* TaMoSe4, Nb substituting for Ta in a sheet, 25% Nb: DFT-PBE z_max − z_min of the atomic positions 3.366 angstrom, doped-site bond distance d_avg, averaged over the 6 nearest neighbours 2.597 angstrom, areal strain based on area per atom -0.033 %
* Cr3AlO4Cl4, neutral missing Cr atom (VCr) (6-fold site) in a sheet, supercell of 24 atoms: DFT-PBEsol z_max − z_min of the atomic positions 4.972 angstrom, average outward relaxation of the first-neighbor shell around the defect 0.131 angstrom, maximum change in position of a host atom 0.233 angstrom
* YZrCl2, neutral missing Zr atom (VZr) in a sheet, supercell of 36 atoms: DFT-PBE z_max − z_min of the atomic positions 6.176 angstrom, average outward relaxation of the first-neighbor shell around the defect -0.039 angstrom, maximum change in position of a host atom 0.161 angstrom
* WSSe, neutral W vacancy in a sheet, 36-atom cell: DFT-PBE z_max − z_min of the atomic positions 3.292 angstrom, average outward relaxation of the first-neighbor shell around the defect 0.032 angstrom, maximum change in position of a host atom 0.117 angstrom
* Sb2Se3, neutral missing Sb atom (VSb) (3-fold site) in a sheet, supercell of 30 atoms: DFT-PBE z_max − z_min of the atomic positions 6.007 angstrom, average outward relaxation of the first-neighbor shell around the defect 0.226 angstrom, maximum change in position of a host atom 0.342 angstrom
* Bi5SbSeTe8, neutral Se-on-Te antisite (site 2 of 8) in a sheet, 30-atom cell: DFT-PBEsol z_max − z_min of the atomic positions 7.480 angstrom, average outward relaxation of the first-neighbor shell around the defect -0.042 angstrom, maximum change in position of a host atom 0.057 angstrom
* In2SeS, Sb substituting for Se in a sheet, 25% Sb: DFT-PBE z_max − z_min of the atomic positions 5.798 angstrom, doped-site bond distance d_avg, averaged over the 3 nearest neighbours 2.875 angstrom, areal strain based on area per atom -1.032 %
* HfSSe, neutral missing Hf atom (VHf) (next to 4 S and 2 Se) in a sheet, supercell of 36 atoms: DFT-PBE z_max − z_min of the atomic positions 3.412 angstrom, average outward relaxation of the first-neighbor shell around the defect 0.043 angstrom, maximum change in position of a host atom 0.193 angstrom